Relaxed structures from a DFT study of interstitial Co at the perfect screw dislocation in Si (Fd-3m)

They can include metastable forms and reference structures, such as a clean host or a free molecule. Learned potentials proposed many of the starting structures, and made any amorphous part.

The defect in the dipole's cell (CoSi576, charge -1, net moment 1.1 μB), relaxed in r2SCAN:
577
Lattice="20.3435 -18.8596 1.9249 19.8426 18.8596 -1.9245 0 0 15.3992" pbc="T T T"
Si 28.893 9.819 -0.965
Si 13.286 8.963 -0.685
Si 26.657 9.082 -0.74
Si 13.28 6.608 -0.62
Si 15.505 9.772 -0.55
Si 24.414 13.011 -0.581
Si 17.765 5.876 -0.458
Si 24.441 5.925 -0.533
Si 19.976 9.04 -0.494
Si 22.197 9.845 -0.538
Si 15.505 12.13 -0.52
Si 22.192 12.203 -0.489
Si 19.983 6.684 -0.449
Si 17.724 12.933 -0.447
Si 17.794 3.522 -0.315
Si 17.704 15.289 -0.318
Si 19.915 16.105 -0.297
Si 19.853 18.457 -0.05
Si 15.735 0.364 -0.022
Si 39.063 0.386 0.004
Si 13.57 -0.452 0.053
Si 5.596 0.444 0.079
Si 24.66 -3.488 0.411
Si 13.505 -2.81 0.363
Si 5.484 2.787 0.359
Si 34.516 3.469 0.373
Si 32.292 2.646 0.477
Si 11.319 -3.699 0.644
Si 26.884 -2.672 0.578
Si 7.716 3.509 0.611
Si 11.307 -6.018 0.716
Si 7.709 5.883 0.708
Si 30.029 6.677 0.829
Si 29.143 -9.035 0.928
Si 29.142 -6.67 0.854
Si 30.025 9.035 0.912
Si 9.055 -6.683 1.037
Si 9.926 9.014 0.978
Si 27.776 6.021 1.149
Si 9.924 6.65 1.056
Si 31.358 -5.901 1.19
Si 27.8 3.71 1.163
Si 12.162 9.759 1.195
Si 25.546 9.853 1.232
Si 31.349 -3.524 1.288
Si 14.411 5.843 1.35
Si 25.546 12.217 1.295
Si 6.766 -2.662 1.372
Si 12.204 2.679 1.354
Si 16.633 6.645 1.441
Si 23.326 6.704 1.403
Si 16.628 9.001 1.39
Si 23.32 9.063 1.369
Si 18.849 9.806 1.43
Si 14.381 12.911 1.392
Si 4.548 -3.485 1.494
Si 33.583 -2.804 1.527
Co 27.597 1.448 1.462
Si 25.584 2.801 1.525
Si 14.426 3.486 1.497
Si 21.106 5.904 1.482
Si 18.842 12.161 1.471
Si 21.059 12.968 1.459
Si 10.285 -0.549 1.605
Si 18.92 2.736 1.642
Si 21.133 3.547 1.617
Si 21.033 15.322 1.598
Si 33.469 -0.46 1.795
Si 23.392 -0.364 1.933
Si 2.199 0.419 1.903
Si 12.404 0.355 1.886
Si 18.99 0.386 1.912
Si 35.695 0.359 1.9
Si 16.784 -0.431 1.96
Si 6.676 -0.338 2.026
Si 25.598 0.384 1.962
Si 19.155 -16.122 2.175
Si 21.366 -15.305 2.199
Si 21.29 -3.533 2.22
Si 16.834 -2.783 2.192
Si 21.345 -12.95 2.332
Si 19.09 -6.697 2.342
Si 14.621 -3.587 2.293
Si 23.506 -2.718 2.276
Si 35.646 2.702 2.251
Si 4.358 3.576 2.285
Si 16.877 -12.22 2.369
Si 23.563 -12.147 2.41
Si 16.873 -9.861 2.422
Si 23.564 -9.79 2.445
Si 19.095 -9.055 2.383
Si 14.633 -5.941 2.421
Si 21.31 -5.89 2.356
Si 14.652 -13.026 2.454
Si 25.789 -6.628 2.525
Si 10.155 -2.772 2.512
Si 31.13 3.455 2.525
Si 12.417 -9.085 2.617
Si 25.785 -8.984 2.584
Si 12.418 -6.738 2.628
Si 28.036 -3.489 2.629
Si 28.027 -5.861 2.72
Si 8.814 2.867 2.658
Si 31.138 5.827 2.683
Si 8.71 0.561 2.932
Si 28.894 9.828 2.892
Si 7.935 -5.865 3.029
Si 11.059 5.848 3.049
Si 32.509 -6.75 3.111
Si 28.878 2.847 3.082
Si 26.661 6.708 3.144
Si 26.665 9.068 3.131
Si 7.946 -3.497 3.15
Si 30.248 -2.779 3.245
Si 28.658 0.522 3.183
Si 11.062 3.482 3.189
Si 13.285 6.632 3.234
Si 13.28 8.993 3.168
Si 24.44 5.92 3.323
Si 15.506 9.779 3.299
Si 22.194 9.838 3.308
Si 15.501 12.135 3.328
Si 24.41 13.001 3.257
Si 34.713 -3.592 3.444
Si 17.758 5.869 3.389
Si 19.978 6.677 3.396
Si 19.973 9.033 3.353
Si 22.19 12.195 3.357
Si 17.72 12.94 3.403
Si 36.926 -2.786 3.546
Si 3.398 -2.716 3.475
Si 15.566 2.698 3.478
Si 17.782 3.512 3.528
Si 24.471 3.561 3.455
Si 17.698 15.296 3.533
Si 22.253 2.766 3.562
Si 19.909 16.108 3.556
Si 3.244 -0.376 3.816
Si 36.874 -0.432 3.774
Si 15.607 0.356 3.834
Si 22.302 0.416 3.838
Si 32.494 0.361 3.844
Si 39.081 0.385 3.827
Si 19.836 18.458 3.82
Si 13.381 -0.459 3.933
Si 26.688 -0.46 3.937
Si 20.109 -0.403 3.861
Si 5.409 0.439 3.896
Si 22.491 -16.092 4.099
Si 18.023 -15.347 4.131
Si 17.953 -3.57 4.131
Si 20.164 -2.755 4.113
Si 13.491 -2.803 4.211
Si 30.402 -0.577 4.202
Si 5.47 2.797 4.21
Si 34.51 3.486 4.237
Si 18 -12.991 4.273
Si 24.685 -12.931 4.338
Si 20.22 -12.184 4.266
Si 20.213 -9.829 4.31
Si 15.753 -6.729 4.333
Si 22.427 -6.673 4.308
Si 17.972 -5.926 4.26
Si 24.62 -3.523 4.271
Si 13.527 -12.252 4.426
Si 15.752 -9.087 4.363
Si 22.435 -9.029 4.355
Si 24.646 -5.877 4.41
Si 32.285 2.681 4.369
Si 26.908 -12.152 4.511
Si 13.532 -9.895 4.496
Si 26.91 -9.797 4.526
Si 11.258 -3.525 4.459
Si 26.846 -2.764 4.456
Si 7.656 3.683 4.497
Si 11.266 -5.9 4.552
Si 7.669 6.002 4.573
Si 29.148 -6.691 4.707
Si 30.012 6.645 4.677
Si 29.141 -9.049 4.775
Si 9.931 9.021 4.831
Si 30.017 9.01 4.756
Si 9.05 -6.668 4.896
Si 9.922 6.663 4.902
Si 31.403 -6.032 5.027
Si 27.791 5.893 5.033
Si 31.42 -3.714 5.104
Si 27.788 3.523 5.113
Si 12.163 9.766 5.073
Si 25.533 9.87 5.076
Si 25.532 12.225 5.145
Si 6.774 -2.694 5.192
Si 12.214 2.649 5.231
Si 14.41 5.831 5.196
Si 16.628 8.999 5.237
Si 23.315 9.064 5.218
Si 4.553 -3.501 5.331
Si 14.433 3.469 5.349
Si 21.098 5.906 5.33
Si 16.632 6.64 5.29
Si 23.316 6.706 5.25
Si 18.85 9.806 5.277
Si 18.846 12.163 5.316
Si 14.388 12.909 5.251
Si 21.066 12.972 5.305
Si 33.602 -2.814 5.377
Si 25.57 2.77 5.393
Si 21.043 15.329 5.443
Si 8.691 0.533 5.453
Si 18.909 2.736 5.486
Si 21.121 3.55 5.462
Si 33.663 -0.454 5.677
Si 6.572 -0.371 5.731
Si 18.972 0.384 5.735
Si 16.781 -0.435 5.761
Si 23.402 -0.385 5.805
Si 2.198 0.417 5.799
Si 25.599 0.431 5.773
Si 35.83 0.36 5.758
Si 12.3 0.324 5.878
Si 19.16 -16.126 6.018
Si 21.372 -15.315 6.044
Si 16.825 -2.785 6.031
Si 14.614 -3.595 6.137
Si 21.279 -3.538 6.076
Si 23.493 -2.729 6.136
Si 35.669 2.7 6.093
Si 4.356 3.574 6.141
Si 21.348 -12.96 6.18
Si 16.877 -12.214 6.221
Si 19.094 -9.054 6.235
Si 19.087 -6.698 6.197
Si 21.306 -5.894 6.21
Si 14.655 -13.018 6.316
Si 23.567 -12.159 6.26
Si 16.872 -9.857 6.274
Si 23.56 -9.804 6.295
Si 14.629 -5.95 6.261
Si 12.404 -9.092 6.439
Si 25.789 -9.027 6.431
Si 12.406 -6.734 6.429
Si 25.782 -6.668 6.373
Si 8.821 2.754 6.365
Si 31.117 3.475 6.416
Si 28.017 -3.553 6.465
Si 10.163 -2.881 6.504
Si 31.131 5.846 6.543
Si 28.015 -5.907 6.578
Si 30.379 -0.612 6.703
Si 28.889 9.816 6.734
Si 10.267 -0.575 6.782
Si 7.918 -5.861 6.886
Si 11.043 5.843 6.893
Si 32.511 -6.742 7.008
Si 7.915 -3.497 7.028
Si 30.266 -2.918 6.955
Si 28.907 2.747 7.045
Si 11.03 3.475 7.011
Si 26.645 6.736 6.952
Si 13.288 8.959 7.015
Si 26.653 9.082 6.96
Si 13.281 6.605 7.08
Si 15.507 9.769 7.149
Si 24.412 13.014 7.113
Si 17.763 5.876 7.24
Si 24.434 5.928 7.168
Si 19.98 6.684 7.248
Si 19.974 9.041 7.204
Si 22.195 9.846 7.158
Si 15.509 12.127 7.179
Si 22.191 12.205 7.209
Si 34.719 -3.597 7.298
Si 3.417 -2.716 7.316
Si 15.581 2.706 7.336
Si 24.443 3.572 7.303
Si 17.726 12.932 7.252
Si 36.928 -2.786 7.405
Si 22.23 2.765 7.409
Si 17.791 3.522 7.381
Si 17.707 15.287 7.381
Si 19.918 16.105 7.401
Si 32.411 0.315 7.562
Si 19.857 18.457 7.647
Si 13.568 -0.452 7.75
Si 3.372 -0.373 7.674
Si 20.056 -0.406 7.706
Si 36.886 -0.436 7.667
Si 15.733 0.364 7.674
Si 22.252 0.413 7.67
Si 39.072 0.387 7.698
Si 26.656 -0.384 7.758
Si 5.596 0.443 7.778
Si 22.487 -16.09 7.957
Si 18.036 -15.34 7.976
Si 17.937 -3.567 7.98
Si 20.147 -2.757 7.963
Si 28.78 0.527 7.983
Si 18.009 -12.986 8.12
Si 20.227 -12.18 8.112
Si 17.961 -5.923 8.111
Si 24.639 -3.514 8.115
Si 13.504 -2.811 8.061
Si 5.483 2.787 8.059
Si 34.524 3.469 8.076
Si 24.687 -12.932 8.197
Si 20.219 -9.826 8.158
Si 15.747 -9.084 8.214
Si 22.44 -9.023 8.203
Si 15.742 -6.727 8.185
Si 22.433 -6.668 8.157
Si 32.305 2.644 8.192
Si 13.52 -12.233 8.28
Si 13.52 -9.868 8.344
Si 24.657 -5.872 8.255
Si 11.318 -3.7 8.343
Si 26.861 -2.712 8.272
Si 7.716 3.507 8.312
Si 26.903 -12.136 8.41
Si 26.908 -9.787 8.405
Si 11.306 -6.02 8.415
Si 7.709 5.881 8.409
Si 30.014 6.672 8.532
Si 29.147 -9.052 8.633
Si 29.152 -6.693 8.563
Si 30.02 9.031 8.611
Si 9.054 -6.685 8.736
Si 9.928 9.007 8.684
Si 9.926 6.644 8.759
Si 31.372 -5.93 8.891
Si 27.75 3.682 8.913
Si 27.762 6.005 8.854
Si 12.166 9.748 8.899
Si 25.539 9.868 8.925
Si 31.373 -3.563 8.981
Si 25.542 12.227 8.991
Si 6.765 -2.661 9.071
Si 12.205 2.679 9.055
Si 14.411 5.843 9.051
Si 16.634 6.644 9.142
Si 23.317 6.712 9.1
Si 16.628 9.001 9.091
Si 23.317 9.069 9.067
Si 18.849 9.806 9.13
Si 14.387 12.906 9.093
Si 4.546 -3.483 9.191
Si 33.597 -2.812 9.225
Si 25.566 2.792 9.23
Si 14.426 3.486 9.197
Si 21.099 5.907 9.181
Si 18.842 12.161 9.172
Si 21.059 12.969 9.159
Si 10.286 -0.548 9.303
Si 18.91 2.737 9.342
Si 21.12 3.552 9.317
Si 21.032 15.322 9.299
Si 33.513 -0.464 9.489
Si 23.333 -0.383 9.635
Si 2.201 0.419 9.601
Si 12.405 0.355 9.586
Si 18.967 0.387 9.618
Si 25.501 0.435 9.584
Si 35.727 0.359 9.594
Si 16.767 -0.432 9.663
Si 6.675 -0.338 9.726
Si 19.16 -16.121 9.87
Si 21.369 -15.304 9.897
Si 21.275 -3.541 9.92
Si 16.828 -2.785 9.893
Si 35.667 2.703 9.946
Si 21.346 -12.95 10.031
Si 19.086 -6.701 10.042
Si 14.617 -3.589 9.993
Si 23.486 -2.726 9.972
Si 4.358 3.577 9.985
Si 16.879 -12.22 10.068
Si 23.564 -12.148 10.11
Si 16.872 -9.862 10.122
Si 23.564 -9.791 10.144
Si 19.094 -9.057 10.082
Si 14.629 -5.943 10.12
Si 21.304 -5.895 10.057
Si 14.655 -13.027 10.154
Si 25.791 -6.632 10.225
Si 10.155 -2.771 10.211
Si 31.159 3.488 10.232
Si 12.412 -9.089 10.316
Si 25.785 -8.987 10.285
Si 12.415 -6.74 10.327
Si 28.043 -3.501 10.307
Si 28.029 -5.87 10.418
Si 8.814 2.866 10.358
Si 31.153 5.853 10.381
Si 28.806 0.563 10.509
Si 8.709 0.56 10.632
Si 28.893 9.835 10.589
Si 7.935 -5.863 10.726
Si 32.518 -6.763 10.815
Si 7.946 -3.495 10.849
Si 28.91 2.875 10.75
Si 11.06 5.846 10.752
Si 26.649 6.746 10.823
Si 26.657 9.095 10.824
Si 30.267 -2.799 10.91
Si 11.062 3.48 10.89
Si 13.286 6.631 10.937
Si 13.281 8.992 10.874
Si 24.435 5.939 11.02
Si 15.507 9.778 11.001
Si 22.193 9.84 11.009
Si 15.502 12.134 11.031
Si 24.409 13.004 10.958
Si 34.721 -3.598 11.144
Si 24.448 3.583 11.148
Si 17.757 5.869 11.091
Si 19.976 6.679 11.098
Si 19.972 9.035 11.054
Si 22.189 12.197 11.058
Si 17.72 12.94 11.105
Si 36.932 -2.788 11.246
Si 3.398 -2.716 11.175
Si 15.565 2.698 11.181
Si 17.781 3.513 11.232
Si 17.697 15.296 11.237
Si 22.239 2.77 11.261
Si 19.909 16.108 11.258
Si 3.243 -0.376 11.517
Si 36.889 -0.434 11.473
Si 26.776 -0.334 11.451
Si 15.605 0.357 11.54
Si 22.274 0.42 11.536
Si 32.541 0.362 11.518
Si 39.092 0.386 11.527
Si 19.835 18.458 11.525
Si 13.38 -0.458 11.636
Si 20.09 -0.402 11.563
Si 5.408 0.439 11.597
Si 22.492 -16.091 11.798
Si 18.038 -15.343 11.828
Si 17.951 -3.569 11.832
Si 20.161 -2.753 11.815
Si 30.433 -0.57 11.755
Si 13.491 -2.802 11.912
Si 5.47 2.797 11.91
Si 34.54 3.493 11.928
Si 18.008 -12.986 11.971
Si 24.685 -12.93 12.038
Si 20.227 -12.178 11.966
Si 20.22 -9.82 12.009
Si 15.755 -6.725 12.033
Si 22.439 -6.657 12.006
Si 17.973 -5.923 11.961
Si 24.641 -3.486 11.956
Si 32.327 2.685 12.049
Si 13.54 -12.238 12.125
Si 15.757 -9.081 12.062
Si 22.443 -9.016 12.054
Si 24.663 -5.85 12.105
Si 26.861 -2.663 12.086
Si 26.909 -12.151 12.212
Si 13.538 -9.885 12.195
Si 26.911 -9.797 12.227
Si 11.259 -3.523 12.158
Si 7.656 3.684 12.197
Si 11.266 -5.897 12.251
Si 7.669 6.003 12.273
Si 29.148 -6.687 12.408
Si 30.023 6.666 12.369
Si 29.14 -9.047 12.476
Si 9.93 9.024 12.531
Si 30.021 9.026 12.453
Si 9.05 -6.663 12.593
Si 9.921 6.665 12.603
Si 31.405 -6.032 12.721
Si 27.782 3.589 12.743
Si 27.79 5.939 12.692
Si 31.418 -3.715 12.792
Si 12.16 9.774 12.775
Si 25.531 9.877 12.778
Si 25.532 12.229 12.847
Si 6.775 -2.694 12.891
Si 12.215 2.649 12.933
Si 14.41 5.831 12.899
Si 16.629 8.999 12.94
Si 23.315 9.068 12.92
Si 4.553 -3.5 13.032
Si 21.099 5.909 13.031
Si 16.632 6.64 12.993
Si 23.317 6.711 12.953
Si 18.851 9.806 12.979
Si 18.846 12.163 13.019
Si 14.384 12.912 12.952
Si 21.066 12.972 13.007
Si 33.602 -2.817 13.071
Si 25.58 2.795 13.067
Si 14.434 3.469 13.052
Si 21.043 15.329 13.145
Si 8.691 0.533 13.153
Si 18.911 2.737 13.189
Si 21.121 3.554 13.166
Si 33.682 -0.456 13.365
Si 6.572 -0.371 13.431
Si 18.977 0.386 13.445
Si 25.659 0.452 13.377
Si 16.785 -0.432 13.468
Si 23.444 -0.367 13.459
Si 2.198 0.417 13.502
Si 35.844 0.362 13.454
Si 12.3 0.324 13.581
Si 19.165 -16.124 13.719
Si 21.376 -15.312 13.745
Si 16.828 -2.782 13.733
Si 14.617 -3.591 13.838
Si 21.294 -3.527 13.772
Si 23.51 -2.709 13.826
Si 35.675 2.702 13.794
Si 4.355 3.575 13.841
Si 21.351 -12.956 13.88
Si 16.887 -12.207 13.92
Si 19.101 -9.047 13.934
Si 19.095 -6.691 13.895
Si 21.315 -5.883 13.908
Si 14.667 -13.009 14.012
Si 23.57 -12.153 13.96
Si 16.879 -9.85 13.973
Si 23.564 -9.797 13.994
Si 14.633 -5.944 13.961
Si 12.409 -9.082 14.137
Si 25.792 -9.015 14.129
Si 12.409 -6.726 14.128
Si 25.787 -6.652 14.068
Si 28.003 -3.497 14.133
Si 8.821 2.754 14.064
Si 31.168 3.511 14.073
Si 10.164 -2.88 14.204
Si 30.44 -0.62 14.234
Si 31.151 5.871 14.231
Si 28.011 -5.866 14.261
Si 10.266 -0.575 14.484
Si 7.919 -5.86 14.586
Si 30.256 -2.9 14.631
Si 28.944 2.844 14.611
Si 11.043 5.844 14.592
Si 26.649 6.735 14.64
Si 32.505 -6.73 14.712
Si 7.916 -3.496 14.728
Si 11.029 3.476 14.71
Si 34.71 -3.593 15
Si 3.417 -2.717 15.018
Si 15.583 2.705 15.038
Si 24.466 3.568 14.995
Si 36.921 -2.784 15.107
Si 22.249 2.772 15.105
Si 32.411 0.325 15.233
Si 28.795 0.603 15.226
Si 3.372 -0.374 15.376
Si 20.1 -0.399 15.402
Si 36.874 -0.434 15.375
Si 26.679 -0.35 15.397
Si 22.31 0.423 15.353
Si 22.487 -16.09 15.66
Si 18.041 -15.337 15.678
Si 17.949 -3.56 15.679
Si 20.163 -2.75 15.661
Si 18.012 -12.983 15.82
Si 20.23 -12.176 15.812
Si 17.969 -5.916 15.809
Si 24.687 -12.929 15.897
Si 20.224 -9.82 15.858
Si 15.756 -9.073 15.913
Si 22.445 -9.014 15.903
Si 15.75 -6.718 15.884
Si 22.443 -6.656 15.856
Si 13.535 -12.214 15.974
Si 13.53 -9.853 16.042
Si 24.667 -5.851 15.952
Si 26.903 -12.131 16.109
Si 26.908 -9.78 16.103
